{"compound": "Ge(110) with a monolayer of H (one on each outermost Ge atom)", "system": "etch step (*Ge)(*GeH)2GeF + HCl(g) → (*GeH)2GeClF + *GeH (HCl breaking the Ge-Ge back bond), 1.36 nm² surface cell", "method": "HSE06-D3(BJ)//r2SCAN+rVV10", "remark": "not checked against measurements", "adsorption energy E_ads before reaction (negative = exothermic) [eV]": -0.34, "ΔE_rxn from isolated reactants to product [eV]": -0.18}